| Formula | Symmetry | Method | Volume [Å³ per atom] |
|---|---|---|---|
| CuPt-ordered In0.5Ga0.5Sb | - | DFT-PBE | 33.2 |
| rhombohedral LiNaGeTeO6 | R3, #146 | MACE-MPA-0 (machine-learned potential) | 12.5 |